At the r²SCAN+rVV10 level, tetragonal ThSiS in I4/mmm shows a formation energy per atom of -1.52 eV per atom.
According to DFT-r2SCAN, triclinic Ga7FeCu8O16 in P1 has a density ρ of 5.80 g/cc, a formation energy ΔE_cp relative to the most competing phases of 161 meV per atom and a cohesive energy (E_coh) of 4.48 eV per atom.
At the r²SCAN+rVV10 level, SbTeSe4 in P2 shows a density ρ of 5.49 g/cc, a formation energy ΔE_cp relative to the most competing phases of 38 meV per atom and a cohesive energy (E_coh) of 2.77 eV per atom.
At the r²SCAN+rVV10 level, interstitial H in GaGe2Sb in I-42d shows a H–host binding energy for a single guest atom of -1.21 eV, a relaxation volume of one H interstitial of 2.5 Å³ and a net spin moment change of the simulation cell after inserting one hydrogen atom of 0.00 Bohr magnetons.